{"formula": "interstitial Cl in amorphous InGaZnO4 (cooling rate of 270 × 10¹² K/s)", "case": "at a site where it rests at charge -1 as a chloride ion, with Cl bonded to Zn at 2.27 Å, Zn at 2.31 Å, Zn at 2.80 Å, Fermi level at the conduction band minimum, against ½Cl2", "xc": "HSE06", "remark": "a learned potential made the glass; not checked against measurements; one site in one model", "energy of formation for charge state -1 [eV]": -0.88}
{"formula": "beta-Ga2O3", "case": "Cr substitutional on Ga, charge +1, spin 1, on the Ga site with 6 O at a mean 2.00 Å, about Cs symmetry, nucleus: Ga with 4 O at 1.83 to 1.89 Å, 3.44 Å from the atom with the most spin, mean of 2 alike", "xc": "HSE06", "remark": "the isotropic part lacks core polarization", "⁶⁹Ga isotropic hyperfine coupling [MHz]": 4.55, "b(⁶⁹Ga) (axial hf term, A∥ = a + 2b) [MHz]": 0.62}